Calculated properties

(010) orthorhombic Cd2HgS2Se surface [Imm2], 4.2 Å thick film | r2SCAN | surface energy per unit area: 0.29 J/m²
Sc3Zn4Al2 [C2/m], (010) surface, 4.3 Å film | HSE06 (remark: doubtful: it includes the strain energy of another functional's geometry) | surface energy per unit area: 1.37 J/m²
(010) monoclinic InGaPSb surface [Cm], 4.2 Å thick film | PET-MAD-S 1.6+D3(BJ) (machine-learned potential) | surface energy per unit area: 0.56 J/m²
(110) tetragonal CoNi3 surface [P4/mmm], 6.9 Å thick film | PBEsol | surface energy per unit area: 2.73 J/m²
Sc2HfP2 [P4/mbm], (101) surface, 12.7 Å film | HSE12 (remark: doubtful: it includes the strain energy of another functional's geometry) | surface energy per unit area: 1.96 J/m²
(11-20) trigonal NiAgBi2 surface [P-3m1], 12.9 Å thick film | PBEsol | surface energy per unit area: 0.76 J/m²
HgGe2S2 [R-3m], (11-20) surface, 3.6 Å film | optB88-vdW (remark: doubtful: it includes the strain energy of another functional's geometry) | surface energy per unit area: 0.56 J/m²
MgLa2Zn [P4/mmm], (110) surface, 8.0 Å film | vdW-DF-cx (remark: doubtful: it includes the strain energy of another functional's geometry) | surface energy per unit area: 1.12 J/m²